tetragonal As2CaCs2Mg (P-4m2)
functional: PET-MAD-S 1.6 (machine-learned potential)
E_f: -0.94 eV/atom

monoclinic Bi3Cd3In3S2Se (Cm)
functional: r²SCAN
volume: 32.5 Å3/atom